CH3C(CH)CHC(CH3)CH2O adsorbed on the Ru(10-11) surface
functional: rev-vdW-DF2
net charge of the adsorbed species by Bader analysis: -1.10 e
work-function difference between the surface with and without the adsorbate, one adsorbate per 0.93 nm²: -1.07 eV
largest harmonic frequency of the adsorbed species: 3017 1/cm

dissociation of adsorbed CH3Br into CH3* and Br* on Si-terminated Mo3Si(110)
functional: r²SCAN+rVV10//rev-vdW-DF2
remark: the same calculation in rev-vdW-DF2 missed its lab check
reaction barrier measured from the adsorbed reactant: 1.10 eV
transition-state level on the energy profile, with the gas-phase reactant as zero: 0.46 eV

wurtzite gallium(III) nitride (#186), Li(Ga)-v(N) associate, net spin 0 μB at charge +1 and 1 μB at charge 0
functional: HISS
remark: one charge is never the lowest (negative U); such barriers missed their lab check, and real ones can be far lower
ΔE_b for e⁻ capture (Marcus), initial charge state +1: 0.30 eV
ΔE_b for hole capture, q = 0 (classical, from potential energy curves along the configuration coordinate): 0.20 eV
ΔE_b for h⁺ capture (Marcus), initial charge state 0: 0.14 eV

amorphous indium gallium zinc oxide with an atomic ratio of In:Ga:Zn = 5:1:3, O atom (bonded to 1 In, 1 Ga and 1 Zn at 1.83 to 1.99 Å), defect-free, quenched sample 3
functional: r²SCAN with semicore states
remark: such values missed their lab check; a learned potential made the glass
¹⁷O QCC (C_Q): 5.02 MHz

the aqueous cleavage of the Si-O bond of Si(OSiH3)3-OH (a cluster model of SiO2) by HF with H3O⁺, 3 further explicit waters, etchant at 1 mol/L, its parts already together, associative path
functional: ωB97M-V/SMD//B3LYP-D4
remark: this method missed its lab check
ΔG_RC relative to isolated reactants (T = 25 °C): 25.3 kJ mol⁻¹
Gibbs free energy of the first transition state (Si-F bond formation and 2 H transfers) relative to the separated reactants at 25 °C: 71.9 kJ mol⁻¹
Gibbs energy change from the separated reactants to the first intermediate (adduct) at 25 °C: 50.3 kJ mol⁻¹
second-intermediate free energy referenced to the free reactants (adduct, 25 °C): 32.1 kJ mol⁻¹
G_rel of the 3rd TS (Si-O bond-breaking step, T = 25 °C, zero at isolated reactants): 40.7 kJ mol⁻¹
Gibbs free energy change from the separated reactants to the product complex at 25 °C: 4.8 kJ mol⁻¹

alpha-silicon nitride (#159), H(N), on the 2a site with 3 Si neighbours at a mean 1.73 Å
functional: HSE06
remark: a further charge may be stable
most positive thermodynamically stable charge state: 2 e

AlF adsorbed on the W(110) surface
functional: detailed balance with unit sticking on r²SCAN+rVV10//rev-vdW-DF2
remark: the same calculation in rev-vdW-DF2 missed its lab check on binding energies
log10 k_des (s⁻¹) at 200 °C: -17.8
log10 k_des (s⁻¹) at 300 °C: -12.1
log10 k_des (s⁻¹) at 400 °C: -8.0

free pair of neutral iron and ruthenium atoms, lowest electronic state found, classical scattering by the repulsive part of the potential, by centre-of-mass energy
functional: scalar-relativistic CCSD(T)
remark: not checked against measurements; less sure, as one determinant describes the pair poorly
diffusion cross section at 100 eV: 3.61 Å²
diffusion cross section at 300 eV: 2.36 Å²
diffusion cross section at 1000 eV: 1.36 Å²
diffusion cross section at 3000 eV: 0.730 Å²

H interstitial in an amorphous In-Zn mixed oxide (In:Zn = 2:1 by moles of metal), charge -1, with H bonded to Zn at 1.63 Å, In at 2.09 Å, and 2.49 Å from the nearest O
functional: r2SCAN
remark: a learned potential made the glass; this method's wavenumbers just missed their lab check
frequency of the highest harmonic H mode: 1536 1/cm
q_Bader(H): -0.42 e

aqueous conversion of C5H9NO4 (singlet, protonated at amine N and carboxyl O) to C5H9NO4 (singlet, closed by a hydrogen bond from an acidic OH to another of its oxygens, protonated at amine N and carboxyl O), ligand, in any protonation state: L-glutamate
functional: ωB97M-V/SMD//B3LYP-D4 with 12 explicit outer waters and a learned potential's vibrations
remark: not checked against measurements; unsure by about 10 kJ/mol
standard Gibbs free energy change at 25 °C: 15.0 kJ mol⁻¹

wurtzite AlN with La on 25% of the cation sites, with the dopants filling whole columns along c, stress-free, Al36La12N48 cell, uniform polarization reversal through the layered hexagonal structure
functional: HSE06 on r²SCAN+rVV10 geometries
remark: not checked against measurements
polarisation switching barrier: 311.7 meV per formula unit

fragmentation of adsorbed SiH3SiHSiH3 into SiH3SiH and SiH3 adspecies on Si-terminated NbSi2(10-12)
functional: RPBE//rev-vdW-DF2
remark: not checked against measurements
reaction energy with each species adsorbed separately: -0.36 eV